Computed values

| crystal | symmetry | case | theory | remark | site-averaged absolute magnetic moment [μB] | largest absolute magnetic moment on any atom [μB] |
|---|---|---|---|---|---|---|
| Ni₃Al (trinickel aluminide) | Pm3̄m | Al randomly substituted for Ni, 12.0 per 100 lattice sites, i.e. 16% of the Ni sublattice, ferromagnetic initialization | PBEsol | any ferromagnetism of this host is weak, and may not be real | 0.00 | 0.00 |